compound, space group, system, functional, remark, result
In4AuPd15, "P4/mmm, no. 123", -, SG4, -, density of states within about 0.4 eV of the Fermi level 0.846 states/eV per atom
Mg2Au3Ag4, C2/m, "neutral Ag vacancy (next to 4 Ag, 4 Au and 4 Mg), 36-atom cell", r2SCAN+SOC, -, density of states within about 0.4 eV of the Fermi level 0.278 states/eV per atom
GaScMg, "P31m, no. 157", "Si substitutional on Ga (next to 6 Mg and 3 Sc), 1 in 9", r2SCAN+SOC, -, density of states within about 0.4 eV of the Fermi level 0.490 states/eV per atom
AgMg3Ca2, "P6_3/mmc, no. 194", "Hg substitutional on Ag, 1 in 6", DFT-HSE06, -, density of states within about 0.4 eV of the Fermi level 0.510 states/eV per atom
Ag6Y2Ca, "P6/mmm, no. 191", "neutral Y-on-Ag antisite, 27-atom cell", OFR2, -, density of states within about 0.4 eV of the Fermi level 0.644 states/eV per atom
GaPt6Ta, "P4/mmm, no. 123", -, DFT (LDA), -, density of states within about 0.4 eV of the Fermi level 0.329 states/eV per atom
FePd2O6, -, "neutral Pd-on-Fe antisite in a sheet, 36-atom cell", DFT-r2SCAN, "doubtful: the cells may differ in a second way, such as a distortion that only some of them made, so their differences needn't come from the stated change", density of states within about 0.4 eV of the Fermi level 0.187 states/eV per atom; spin polarisation near the Fermi level 71.61 %; largest spin moment on one atom 3.310 μB
Bi3S4, "R-3m, no. 166", -, v2-sregTM, -, density of states within about 0.4 eV of the Fermi level 0.327 states/eV per atom
GaNiFeMn, "F-43m, no. 216", "Hg substitutional on Ga, 1 in 8", r2SCAN+rVV10, doubtful: the cell isn't fully relaxed, density of states within about 0.4 eV of the Fermi level 0.626 states/eV per atom; spin polarisation near the Fermi level -33.53 %; net spin moment of the cell 49.35 μB; largest spin moment on one atom 3.517 μB
GeSb2Te4, R-3m, -, revTPSS, -, density of states within about 0.4 eV of the Fermi level 0.473 states/eV per atom
TaCr2, Fd-3m, "Mn substituting for Ta, 1 in 8", MS-B86bl, -, density of states within about 0.4 eV of the Fermi level 0.825 states/eV per atom; spin polarisation near the Fermi level 5.30 %; net spin moment of the cell 4.465 μB; largest spin moment on one atom 3.446 μB
Ba3Ga5, P63/mmc, -, DFT-HSE06, -, density of states within about 0.4 eV of the Fermi level 0.342 states/eV per atom
Ag9Ga2Sn16, Cm, far pair, r2SCAN+SOC, -, density of states within about 0.4 eV of the Fermi level 0.377 states/eV per atom
enargite-type Cu3SbS4, -, "Hg substitutional on Cu (site 1 of 2), 1 in 12", BEEF-vdW, -, density of states within about 0.4 eV of the Fermi level 0.371 states/eV per atom
AlTa2Hf2C3, "P6_3/mmc, no. 194", -, HISS, -, density of states within about 0.4 eV of the Fermi level 0.207 states/eV per atom
Pt2CuIn, I4/mmm, -, r2SCAN+SOC, -, density of states within about 0.4 eV of the Fermi level 0.296 states/eV per atom
Bi4Zr3Hf, "Pmmn, no. 59", -, DFT-PBEsol, -, density of states within about 0.4 eV of the Fermi level 0.601 states/eV per atom
GaAl3Lu4C4, "Cm, no. 8", -, DFT-PBEsol, -, density of states within about 0.4 eV of the Fermi level 0.133 states/eV per atom; shear modulus (Hill average) 92.10 GPa; Young's modulus (Hill average) 217.7 GPa; highest zone-centre vibration of the computed cell 677.2 cm⁻¹; energy of mixing from LuAlC and LuGaC in the Cmcm structure -1.186 meV/atom; Poisson's ratio (Hill average) 0.182
Ti2ZrN3, "P-3m1, no. 164", "C substitutional on N (site 2 of 4), 1 in 24", DFT-r2SCAN, -, density of states within about 0.4 eV of the Fermi level 0.370 states/eV per atom
Al3Pt2, "P-3m1, no. 164", "Zr substitutional on Al (6-fold site), 1 in 18", MVS, -, density of states within about 0.4 eV of the Fermi level 0.222 states/eV per atom
PdPt2Sb2, R-3m, "Ga substituting for Sb, 1 in 14", MS1, -, density of states within about 0.4 eV of the Fermi level 0.382 states/eV per atom
La5CaS8, "I-4, no. 82", "Gd substitutional on La (site 1 of 2), 1 in 10", PBEsol+U, -, density of states within about 0.4 eV of the Fermi level 0.499 states/eV per atom; spin polarisation near the Fermi level 4.45 %; net spin moment of the cell 7.501 μB; largest spin moment on one atom 6.934 μB
Ni5Co4Mn3, "Amm2, no. 38", "neutral Mn vacancy (next to 6 Co and 6 Ni), 24-atom cell", DFT-PBEsol, -, density of states within about 0.4 eV of the Fermi level 1.526 states/eV per atom; spin polarisation near the Fermi level 7.11 %; net spin moment of the cell 24.85 μB; largest spin moment on one atom 2.446 μB
FeSrBaO4, "Cmcm, no. 63", -, DFT-r2SCAN, -, density of states within about 0.4 eV of the Fermi level 0.113 states/eV per atom; largest spin moment on one atom 3.230 μB
Al3CuAu2Hf3, "P31m, no. 157", -, DFT (LDA), -, density of states within about 0.4 eV of the Fermi level 0.490 states/eV per atom
CoRu5Ta2, "P4/mmm, no. 123", "Nb substitutional on Ta (next to 4 Co and 8 Ru), 12.5% Nb", DFT-HSE06, -, density of states within about 0.4 eV of the Fermi level 0.826 states/eV per atom
OsThSi3, "I4mm, no. 107", -, DFT-r2SCAN, -, density of states within about 0.4 eV of the Fermi level 0.335 states/eV per atom
VNi2Al, Fm-3m, -, DFT-PBEsol, -, density of states within about 0.4 eV of the Fermi level 1.067 states/eV per atom
indium(I) sulfide, "P2_1/m, no. 11", -, DFT-HSE06, -, density of states within about 0.4 eV of the Fermi level 0.175 states/eV per atom
Ba2Mg2Ga, P-1, "Si substituting for Ga, 1 in 6", HISS, -, density of states within about 0.4 eV of the Fermi level 0.490 states/eV per atom
Ru4Rh5, I4/mmm, -, rVV10, -, density of states within about 0.4 eV of the Fermi level 1.028 states/eV per atom
GaAl3N2As2, Pm, -, DFT-PBEsol, -, density of states within about 0.4 eV of the Fermi level 0.058 states/eV per atom